Computed values

[DFT (r2SCAN)] orthorhombic Pd₆Pt₂Sb (space group Immm, #71): mean interband ε2 from 800 to 2500 nm = 53
[r2SCAN+rVV10] La3P2Se (space group Immm): mean interband ε2 from 800 to 2500 nm = 0.24
[DFT (r2SCAN)] orthorhombic TaW₆Mo₅ (space group Immm, #71): mean interband ε2 from 800 to 2500 nm = 31
[DFT (r2SCAN)] ZrNb2P (space group Cmcm): mean interband ε2 from 800 to 2500 nm = 33
[DFT (r2SCAN)] orthorhombic ScZr₂Ni₄Ge₂Si₂ (space group Immm, #71): mean interband ε2 from 800 to 2500 nm = 24
[DFT (r2SCAN)] tetragonal LaZnAs₂ (space group P4/nmm, #129): mean interband ε2 from 800 to 2500 nm = 23
[DFT (r2SCAN)] Ba2Au3AlSn4 (space group P-4m2): mean interband ε2 from 800 to 2500 nm = 22
[DFT (r2SCAN)] orthorhombic Ta₂RhPt (space group Cmmm, #65): mean interband ε2 from 800 to 2500 nm = 21
[DFT (r2SCAN)] tetragonal TiPd₅Sb (space group P4/mmm, #123): mean interband ε2 from 800 to 2500 nm = 44
[DFT (r2SCAN)] tetragonal Ga₃Sn (space group I4/mmm, #139): mean interband ε2 from 800 to 2500 nm = 45
[DFT (r2SCAN)] monoclinic Zr₂Ir₂Ga (space group C2/c, #15): mean interband ε2 from 800 to 2500 nm = 39
[DFT (r2SCAN)] tetragonal LiCuAu₂ (space group P4/mmm, #123): mean interband ε2 from 800 to 2500 nm = 39
[DFT (r2SCAN)] Nb2Ni3Ir3 (space group Pmmm): mean interband ε2 from 800 to 2500 nm = 46
[DFT (r2SCAN)] rhombohedral Mn₃Co₂ (space group R3̄m, #166): mean interband ε2 from 800 to 2500 nm = 33
[DFT (r2SCAN)] orthorhombic Hf₂Co₃Si₄ (space group Cmce, #64): mean interband ε2 from 800 to 2500 nm = 32
[DFT (r2SCAN)] orthorhombic VPtGa (space group Cmmm, #65): mean interband ε2 from 800 to 2500 nm = 25
[DFT (r2SCAN)] tetragonal Ti₂AlSi₂ (space group P4/mbm, #127): mean interband ε2 from 800 to 2500 nm = 23
[DFT (r2SCAN)] monoclinic Ca₃Ni₂Ge₄ (space group C2/m, #12): mean interband ε2 from 800 to 2500 nm = 24
[DFT (r2SCAN)] Sc3Ni4B4C3 (space group I4/mmm): mean interband ε2 from 800 to 2500 nm = 33
[DFT (r2SCAN)] tetragonal Hf₂RhZn (space group P4/mmm, #123): mean interband ε2 from 800 to 2500 nm = 32
[DFT (r2SCAN)] tetragonal CaAg₂SbS₄ (space group I4̄m2, #119): mean interband ε2 from 800 to 2500 nm = 8.3
[DFT (r2SCAN)] Ca3Ga2Sn4 (space group C2/m): mean interband ε2 from 800 to 2500 nm = 18
[DFT (r2SCAN)] tetragonal Ni₃Ga₂Al (space group P4/mmm, #123): mean interband ε2 from 800 to 2500 nm = 3.6
[DFT (r2SCAN)] LaRuZn4 (space group Cmmm): mean interband ε2 from 800 to 2500 nm = 22
[DFT (r2SCAN)] Au2PdSn (space group I-4m2): mean interband ε2 from 800 to 2500 nm = 28
[DFT (r2SCAN)] orthorhombic Ca₂Rh₃Ir₂B₄ (space group Fmmm, #69): mean interband ε2 from 800 to 2500 nm = 19
[DFT (r2SCAN)] tetragonal Mg₂HfPt₉ (space group P4/mmm, #123): mean interband ε2 from 800 to 2500 nm = 30
[DFT (r2SCAN)] orthorhombic Zr₃RuN (space group Cmcm, #63): mean interband ε2 from 800 to 2500 nm = 38
[DFT (r2SCAN)] trigonal HfTa₃V₈ (space group P3m1, #156): mean interband ε2 from 800 to 2500 nm = 51
[DFT (r2SCAN)] HoCuAs2 (space group P4/nmm): mean interband ε2 from 800 to 2500 nm = 15
[DFT (r2SCAN)] tetragonal MgRu₄Sn₃ (space group I4/mmm, #139): mean interband ε2 from 800 to 2500 nm = 5.2
[DFT (r2SCAN)] trigonal Y₂H₂S (space group P3̄m1, #164): mean interband ε2 from 800 to 2500 nm = 12